Simulation summary

With r2SCAN+U, we obtain for Cu₂N₄H₁₂SO₄ (P4̄2₁c) a net magnetic moment μ of 0.0 Bohr magnetons per atom. With DFT-PBEsol, we obtain for Ti3Pt2AuO (Fd-3m) a net magnetic moment μ of 0.0 Bohr magnetons per atom. Calculations on Au₁₂Re₃WTa₈ (P4/mmm) with DFT-r2SCAN yield a net magnetic moment μ of 0.0 Bohr magnetons per atom. With r2SCAN+rVV10, we obtain for ordered SiTe₀.₅S₁.₅ (P2₁) a net magnetic moment μ of 0.0 Bohr magnetons per atom. With r2SCAN+rVV10, we obtain for TaCu₃Te₃Se (R3m) a net magnetic moment μ of 0.0 Bohr magnetons per atom. With r2SCAN+U, we obtain for CaNpO4 (Cmmm) a net magnetic moment μ of 0.0 Bohr magnetons per atom. With DFT-r2SCAN, we obtain for MgAg₂SiS₄ (Pmn2₁) a net magnetic moment μ of 0.0 Bohr magnetons per atom. With DFT-r2SCAN, we obtain for TiB₄ (Immm) a net magnetic moment μ of 0.0 Bohr magnetons per atom.